First-principles data

monoclinic ordered GaSe0.25S0.75 (No. 8), two-dimensional structure, 3-layer-thick film | r2SCAN+D3(BJ) | effective mass of electrons: 0.24 m₀
In2GaSe3 (Cm) | PBE+D3(BJ) | effective mass of electrons: 0.07 m₀